Computed values

Formula  Case  Method  Remark  Result
clean (110) surface of tungsten  tetraisopropoxohafnium adsorbed, 1.48 nm² surface unit cell  transition-state theory on rev-vdW-DF2//r²SCAN+rVV10  this method missed its lab check on desorption  molecular desorption activation energy from the local Arrhenius slope at 250 °C 3.39 eV; common logarithm of k_des in s⁻¹ for the molecularly adsorbed species leaving intact at 150 °C -17.4; common logarithm of k_des in s⁻¹ for the molecularly adsorbed species leaving intact at 250 °C -9.7; common logarithm of k_des in s⁻¹ for the molecularly adsorbed species leaving intact at 350 °C -4.5; common logarithm of k_des in s⁻¹ for the molecularly adsorbed species leaving intact at 450 °C -0.7
amorphous HfO2 with 6.7 OH per nm²  tetrakis(ethylmethylamido)hafnium adsorbed on a full inhibitor layer of (dimethylamino)trimethylsilane (bound by SiMe3(NMe2) + H* → SiC3H9* + C2H7N; 2.5 per nm²), 1.19 nm² cell  transition-state theory on optB88-vdW//r²SCAN+rVV10  not checked against measurements; one patch of a glass that a learned potential made; with estimated vibrations  molecular desorption activation energy from the local Arrhenius slope at 250 °C 1.19 eV; common logarithm of k_des in s⁻¹ for the molecularly adsorbed species leaving intact at 150 °C 6.2; common logarithm of k_des in s⁻¹ for the molecularly adsorbed species leaving intact at 250 °C 8.9; common logarithm of k_des in s⁻¹ for the molecularly adsorbed species leaving intact at 350 °C 10.8